Simulation summary

* ZrIr2Si, (001)-oriented slab, with a thickness of about 10 Å, orientation given in the ordered crystal's own axes: DFT (PBEsol) density of states within about 0.2 eV of the Fermi level 0.643 states/eV per atom
* Ti2RuAl3 (space group P6_3/mmc, No. 194): DFT (PBEsol) formation energy -0.47 eV per atom
* MgZrN2, (001)-oriented slab, t_film ≈ 11 Å, surface ∥ parent {11-20}_hex, Cu replacing the outermost Mg: SCAN+rVV10 (remark: doubtful) work function 3.37 eV
* SrPtAl2Si (space group I4mm): DFT (PBEsol) density of states within about 0.2 eV of the Fermi level 0.373 states/eV per atom, shear modulus (Hill average) 48.92 GPa, Young's modulus (Hill average) 124.8 GPa, elastic constant C11 142.6 GPa, elastic constant C12 52.58 GPa, elastic constant C13 72.65 GPa